Calculated properties

[HSE06+rVV10 on r²SCAN+rVV10 geometries] one Pb atom on free-standing monolayer 1H-MoS2 with a 21.8° tilt boundary of pentagons and heptagons, with S-S bonds, where it lands, in a periodic sheet of 120 atoms (remark: the cell has a second, opposite boundary; the spin state depends on the k-mesh): top filled electronic level, measured from the vacuum level on the side where the atom sits = -5.37 eV, ε_LUMO relative to E_vac on the atom's side = -4.98 eV
[scalar-relativistic r²SCAN] isolated neutral Ne–I atom pair, lowest electronic state found: HOMO energy at 3 Å = -6.95 eV
[r²SCAN with HSE06 band edges] rhombohedral YOF, N incorporated on the F sublattice (N_F) (remark: a further charge may be stable): minimum stable charge q_min = -2 e
[r2SCAN meta-GGA] wurtzite ZnO, Ga incorporated on the Zn sublattice (Ga_Zn), in its lowest form at each charge (remark: not checked against measurements): defect relaxation volume in charge state +1 at E_F = E_VBM = 1.5 Å^3, relaxation volume (charge state +1, electron reservoir at the CBM) = 3.2 Å^3, gradient of formation energy against tensile biaxial strain, (001) plane, charge +1, p-type limit (E_F at VBM) = -27 meV/%, linear coefficient of E_f(ε) for uniaxial stress in the [100] direction, ε > 0 in tension, charge state +1, ε_F at the VBM = -7 meV/%
[r²SCAN+rVV10] solid NiCl₂ (space group R-3m), etch reaction NiCl2(s) + CNCH3(g) → NiCl2(CNCH3)(g) (remark: another spin state is close in energy): overall reaction energy per atom removed = 1.21 eV
[optB88-vdW//rev-vdW-DF2] MoCl₅(ads) → MoCl₄(ads) + Cl(ads) on Mo(110) at a NH precoverage of 10.7 nm⁻², 1.12 nm² cell (remark: the same calculation in rev-vdW-DF2 missed its lab check on clean surfaces' barriers; the layer rearranges into a higher form than its reference, and a lower one may exist; an adsorbed state may be short-lived; the barrier may be too high, as the path starts above the reactants' lowest state): intrinsic activation energy of the surface step, from the adsorbed reactant = 1.32 eV
[HSE06 on r²SCAN geometries] amorphous InGaZnO₄ generated with a cooling rate of 3 K/ps, O atom (bonded to 2 In, 1 Ga and 1 Zn; 3.24 Å from the defect) at an O vacancy holding one H (charge +1; as H on metal; the missing O was bonded to 3 In and 1 Zn; nearest metals Zn at 2.0 Å, In at 2.0 Å, In at 2.7 Å, In at 3.1 Å and Ga at 3.3 Å) (remark: such values missed their lab check; a learned potential made the glass): nuclear quadrupole coupling constant C_Q of ¹⁷O = 1.71 MHz
[LAK] ReBe₂ (space group P6₃/mmc), r2SCAN structure: areal ballistic conductance for transport normal to the (0001) plane = 0.879 ×10¹⁵ S/m², areal ballistic conductance for transport normal to the (101̄0) plane = 0.712 ×10¹⁵ S/m², areal ballistic conductance for transport normal to the (112̄0) plane = 0.712 ×10¹⁵ S/m², areal ballistic conductance for transport normal to the (101̄1) plane = 0.772 ×10¹⁵ S/m²
[rev-vdW-DF2] C₂H₄(ads) on CoSi₂(110) with Co/Si termination (remark: this method missed its lab check): E_ads (negative if bound) = -1.42 eV, formation energy w.r.t. CH₄(g) + H₂(g) = 0.93 eV
[DFT (PBEsol)] monoclinic HfO₂ (space group P2₁/c), Fe interstitial (Feᵢ), in the lowest form on its migration path (remark: a rival form or path lies close; the supercell may bias an open shell's anisotropy; not checked against measurements): lowest principal elastic dipole moment at charge +3 and E_F = E_v (positive sign: defect expands the lattice) = 1.6 eV, elastic dipole tensor, middle principal component, q = +3, E_F at VBM, positive if the defect expands the lattice = 6.8 eV, largest eigenvalue of the defect force-dipole tensor at charge +3, with the Fermi level at the valence band edge (positive when the defect expands the lattice) = 16.6 eV
[B2GP-PLYP-D3(BJ)//ωB97X-D3(BJ)] gas-phase dissociative electron attachment e⁻ + TiCpH3 → TiH3⁻ + Cp (remark: not checked against measurements): thermodynamic energy threshold E_thr at 0 K = 3.07 eV
[r²SCAN+rVV10] one Ru atom on free-standing graphene with a six-atom hole (one ring) whose 6 rim atoms each carry one F, at the transition state for passing through (remark: the highest hop lies on one face, not in the crossing): deformation energy, E_def, of the 2D sheet = 2.40 eV
[harmonic transition-state theory on rev-vdW-DF2] dissociation of adsorbed Al(C₂H₅)₂I into adsorbed Al(C₂H₅)₂ and an adsorbed I atom on Al-terminated γ-TiAl(110) (remark: this method missed its lab check on barriers; no saddle was found on the path; a reactant or product has no intact minimum; further bonds break past the saddle): log10 of the fraction of gas-phase collisions with the surface that lead to reaction at 300 °C = 0.0
[HSE06 hybrid DFT] α-Al2O3 (space group R-3c), Mo on Al's site, in its lowest form at each charge (remark: the supercell may bias an open shell's anisotropy; not checked against measurements): gradient of formation energy against tensile biaxial strain, (001) plane, charge -1, p-type limit (E_F at VBM) = -403 meV/%, linear coefficient of E_f(ε) for uniaxial stress in the [100] direction, ε > 0 in tension, charge state -1, ε_F at the VBM = -141 meV/%
[r²SCAN+rVV10] C₂H₄ on the hydroxylated (1̄11) facet of monoclinic-phase ZrO₂ bearing 4.5 bridging OH nm⁻², coverage 0.75 per nm², intact (remark: not checked against measurements): adsorption energy E_ads (negative = exothermic) = -0.56 eV
[RPBE ΔSCF on r²SCAN+rVV10 geometries] bare Ru(0001) slab, surface Ru atom (bonded to 9 Ru, and to Si and I of the adsorbate; 0.1 Å above the adsorbate-free surface's top heavy atom) beside reacted SiI4 (split into Si (on Ru) and 4 × I (on Ru)), coverage 0.99 per nm² (remark: its lab check passed, but had no case like this; other products may be lower): Ru 3d5/2 BE (vs. E_F, one-point calibration to experiment) = 279.68 eV, ΔE_B(Ru 3d5/2) relative to the substrate line = -0.31 eV
[PBEsol on HSE06 geometries] cubic Y₂O₃, Y vacancy (V_Y), charge -2, spin 1/2, on the Y site with 6 O at a mean 2.28 Å, about C1 symmetry, nucleus: Y with 6 O at 2.11 to 2.41 Å, 2.41 Å from the atom with the most spin (remark: this charge is never the stable one; the isotropic part lacks core polarization): ⁸⁹Y isotropic hyperfine coupling constant = 4.75 MHz, ⁸⁹Y uniaxial hyperfine constant (A∥ − a_iso)/2 = -1.03 MHz
[r²SCAN-D4//ωB97X-D3(BJ)] gas-phase reaction e + H₂NO → HNO + H⁺ + 2e (remark: not checked against measurements): thermodynamic energy threshold E_thr at 0 K = 16.56 eV
[r²SCAN+rVV10] SiO₂(101) in the α-cristobalite phase functionalized with Si-H groups at 4.9 nm⁻², reaction Si-H* + aniline → Si-NHPh* + H2, 1.63 nm² cell: length of the N-Si bond created by the reaction, measured in the product = 1.71 Å
[HSE06 ΔSCF on r²SCAN geometries] bixbyite In2O3 (space group Ia-3), As on O's site, charge +1, atom: As with 1 O at 1.88 Å and 3 In at 2.40 to 2.58 Å, part of the defect (remark: such values missed their lab check): As 3d core-level shift with respect to As_In in the +2 charge state = -3.59 eV
[r2SCAN meta-GGA] amorphous In-Zn oxide (In:Zn = 1:3), O atom (bonded to 4 Zn; 3.08 Å from the defect) at interstitial H (charge -1; as a hydroxyl; nearest metals Zn at 2.3 Å, Zn at 2.4 Å, In at 2.7 Å, Zn at 2.7 Å and Zn at 2.8 Å) (remark: such values missed their lab check; a learned potential made the glass; it may ionize in a larger cell; metals trap two of the electrons, and in HSE06 such forms are almost never as stable as charge +1): nuclear quadrupole coupling constant C_Q of ¹⁷O = 4.73 MHz, asymmetry parameter η of the electric field gradient tensor = 0.53
[RPBE] Mo5 cluster on Ta(110), lowest form found, unreacted with the surface (remark: the same calculation in r2SCAN+rVV10 missed its lab check): cluster binding energy per atom vs. separated adatoms on the surface (positive = bound) = 0.44 eV, energy cost of splitting off one atom as an isolated adatom = 0.43 eV, ΔE per atom relative to bulk metal = 0.52 eV, binding energy per atom relative to free atoms (positive = bound) = 5.13 eV, ΔE of fission into supported clusters of size 3 and 2 = 0.78 eV
[RPBE ΔSCF on r²SCAN+rVV10 geometries] Ir(111) slab with a p(2×2) array of O adatoms in threefold fcc positions (¼ monolayer), Cl atom (bonded to Si, and to Ir of the surface) of intact adsorbed SiCl4, coverage 0.98 per nm² (remark: not checked against measurements; at best metastable, as a reacted form is lower): Cl 2p3/2 binding energy plus the adsorbate-free surface's work function minus the 2p3/2 binding energy of Cl bonded to Si in gaseous SiCl₄ = -1.35 eV
[PBE0-D3(BJ)/SMD//B3LYP-D4] aqueous cleavage of the Si-C bond of Si(OH)3-CH=CH2 (a cluster model of a low-k film, as made or after a plasma) by F⁻, 3 further explicit waters, etchant at 1 mol/L, associative path (remark: this method missed its lab check): Gibbs free energy of the reactant complex relative to the separated reactants at 25 °C = 13.9 kJ/mol, activation free energy from the separated reactants to the first transition state (Si–F bond formation) at 25 °C = 58.7 kJ/mol, Gibbs free energy change for forming the intermediate adduct from the separated reactants at 25 °C = 44.7 kJ/mol, ΔG(TS2) vs. separated reactants (Si–C scission, 2 H transfers, 25 °C) = 139.8 kJ/mol, G_rel of the product complex (25 °C, reference: infinitely separated reactants) = -60.1 kJ/mol
[r²SCAN+rVV10] bare, unpassivated (101̄0) AlN, Cl atom (in BCl2; bonded to B) of reacted BCl3 (split into BCl2 (on Al and N) and Cl (on Al)), coverage 1.08 per nm² (remark: other products may be lower): Cl–B bond length = 1.79 Å, height h above the top non-H atom of the adsorbate-free slab = 2.2 Å
[optB88-vdW//rev-vdW-DF2] splitting of surface-bound Mo(NH₂)Br₃ into surface-bound Mo(NH)Br₃ and one hydrogen adatom on the (001) face of beta-Mo₂N terminated by molybdenum and nitrogen (remark: the same calculation in rev-vdW-DF2 missed its lab check): intrinsic activation energy of the surface step, from the adsorbed reactant = 1.30 eV
[transition-state theory on r²SCAN+rVV10 (no better than guessing on published processes)] bare Si(100), with buckled dimers (p(2×2)) versus amorphous Si2N2O with 1.7 NH2, 3.4 OH and 3.4 NH per nm², initial uptake of methylsilane with no inhibitor, precursor at 10 Pa (remark: this method missed its lab check on sticking probabilities; first steps on ideal surfaces, not a film's selectivity; one patch of a glass that a learned potential made; the slab has a lower form; this approach missed its lab check on selectivity; uptake on bare Si may be too low): log10 of the uptake-rate selectivity for bare Si over Si₂N₂O at 400 °C = 9.4, log10 of the uptake-rate selectivity for bare Si over Si₂N₂O at 500 °C = 8.1
[PBE0-D3(BJ)//ωB97X-D3(BJ)] the gas-phase ligand exchange TiI4 + SiH(CH3)3 → TiHI3 + SiI(CH3)3 (remark: not checked against measurements): Δ‡H at 298 K (singlet PES, referenced to separated reactants) = 73.6 kJ/mol
[r²SCAN+rVV10] bare Cu(111), reaction C11H19O2* + H2 → Hthd + H* at a full inhibitor layer of 2,2,6,6-tetramethyl-3,5-heptanedione (enol) (bound by Hthd → C11H19O2* + ½ H2; 1.3 per nm²), 1.48 nm² cell (remark: this method missed its lab check on layers' densities and losses): activation barrier relative to the adsorbed state = 0.45 eV, transition-state level, with the zero of energy at the separated reactants = 0.43 eV, energy of the adsorbed products relative to the separated reactants = -0.60 eV, net reaction energy with reactants and products at infinite separation = 0.49 eV, by-product desorption energy = 1.09 eV
[r²SCAN on PBEsol geometries] ZrAl (space group Cmcm), antisite disorder, long-range order parameter 0.75, where 1 is ordered and 0 random (remark: a cell changed shape, which a film might not allow): Fermi-level DOS per atom = 0.65 states/(eV atom), ΔE per atom with respect to the ideal crystal = 0.138 eV/atom
[rev-vdW-DF2] reaction Ni(acac)* → Ni* + acac* on Al/Ni-terminated NiAl(110) precovered with 6.4 O per nm², 0.94 nm² cell, acac: acetylacetonate (remark: this method missed its lab check on clean surfaces' barriers; the saddle has no imaginary mode on a rigid slab; the search may have missed a lower arrangement of the layer): reverse barrier height, E_b,rev, from products at infinite separation on the surface = 0.36 eV, transition-state destabilization relative to the clean surface, both energies referenced to the gas (positive = less stable) = -0.43 eV
[CCSD(T)//ωB97X-D3(BJ)] F⁺ + CF₃CHCHCF₂ + 2e⁻ channel in electron ionization of gaseous CF₃CH=CHCF₃, parent molecule: (E)-1,1,1,4,4,4-hexafluoro-2-butene: thermodynamic energy threshold E_thr at 0 K = 22.20 eV